According to DFT-PBEsol, Si-I has a shear modulus (Hill average) of 61.61 GPa, a Young's modulus (Hill average) of 151.6 GPa, an elastic constant C11 of 156.4 GPa, an elastic constant C12 of 62.37 GPa and an elastic constant C44 of 73.82 GPa. When Si (Fd-3m) is measured, the shear modulus is 63.7 GPa (diamond cubic, 300 K, square root of c44(c11-c12)/2 from single-crystal constants), the Young's modulus is 179 GPa (single crystal, 298 K, whisker), the C11 is 165.7 GPa (cubic, single crystal), the C12 is 63.9 GPa (diamond, 300 K) and the C44 is 79 GPa (A4 (diamond), single crystal). At the MACE-MPA-0 (machine-learned potential) level, tetragonal AlCdC2Ni6 [P4/mmm] (m/n superlattice, m = 1, n = 1) shows a shear modulus (Hill average) of 62.69 GPa, a Young's modulus (Hill average) of 168.4 GPa, a Poisson's ratio (Hill average) of 0.343, a longitudinal speed of sound in a polycrystal of 5.829 km/s, a transverse speed of sound in a polycrystal of 2.846 km/s and an elastic Debye temperature of 427.2 K.